Calculated properties

crystal	space group	system	theory	remark	result
Ti3CN2	Cmcm	(001) surface, 8.5 Å film	HISS	-	density of states N(E) averaged over approximately EF ± 0.2 eV 0.233 states/eV per atom
Au3In3Sn2	-	thin film exposing the (110) face, about 10 Å thick ({110} on the underlying tetragonal axes), with Sb for the outermost In	PBEsol	-	density of states N(E) averaged over approximately EF ± 0.2 eV 0.394 states/eV per atom
Pt3Ag7	-	thin film exposing the (110) face, about 9 Å thick ({111} on the underlying cubic axes), with Au for the outermost Ag	HSE06	-	density of states N(E) averaged over approximately EF ± 0.2 eV 0.315 states/eV per atom
Au2Ag3Zn6	-	thin film exposing the (001) face, about 10 Å thick (on the ordered crystal's own axes)	LDA	doubtful	density of states N(E) averaged over approximately EF ± 0.2 eV 0.312 states/eV per atom
HfZr4C4N	I4/mmm	(110) surface, 9.3 Å film	HSEsol	-	density of states N(E) averaged over approximately EF ± 0.2 eV 0.133 states/eV per atom
Ta4WMo5	P4/mmm	-	PBEsol	-	density of states N(E) averaged over approximately EF ± 0.2 eV 0.531 states/eV per atom; G_Hill 105.3 GPa; aggregate Young's modulus Y (VRH) 278.1 GPa; C11 449.7 GPa; C12 161.0 GPa; C13 164.4 GPa
ZrTiN	C2/m	(001) surface, 19.7 Å film	r2SCAN	-	density of states N(E) averaged over approximately EF ± 0.2 eV 0.794 states/eV per atom
RuRh3	P6_3/mmc	(0001) surface, 6.5 Å film	PBEsol	doubtful	density of states N(E) averaged over approximately EF ± 0.2 eV 1.941 states/eV per atom
SrCaAuAl	Amm2	-	r²SCAN+D3(BJ)+SOC	-	density of states N(E) averaged over approximately EF ± 0.2 eV 0.766 states/eV per atom; average Fermi velocity 4.173 10⁵ m/s
Cr3Fe3GeAs2	P-62m	(10-10) surface, 10.2 Å film	HSE06	-	density of states N(E) averaged over approximately EF ± 0.2 eV 0.236 states/eV per atom; near-EF spin polarization 0.82 %; highest spin magnetic moment among all atomic sites 3.489 μ_B
Ta5W2	R-3m	(0001) surface, 13.0 Å film	HSE06	-	density of states N(E) averaged over approximately EF ± 0.2 eV 0.898 states/eV per atom
Ta5Mo4	I4/mmm	(110) surface, 13.6 Å film	HSE06	-	density of states N(E) averaged over approximately EF ± 0.2 eV 0.601 states/eV per atom
VMo4Ir5	P4/mmm	-	HISS	-	density of states N(E) averaged over approximately EF ± 0.2 eV 0.448 states/eV per atom
CrMo2CN2	P-6m2	(11-20) surface, 7.0 Å film	r2SCAN	-	density of states N(E) averaged over approximately EF ± 0.2 eV 0.455 states/eV per atom
La5CoAu2	Pbam	(100) surface, 9.0 Å film	r²SCAN+rVV10	-	density of states N(E) averaged over approximately EF ± 0.2 eV 1.049 states/eV per atom
Ta3Pt4	I4/mmm	(110) surface, 4.7 Å film	r2SCAN	doubtful	density of states N(E) averaged over approximately EF ± 0.2 eV 0.615 states/eV per atom